{"formula": "Bi6O8S", "sg": "No. 148", "xc": "r2SCANh", "theoretical electronic band gap [eV]": 3.0}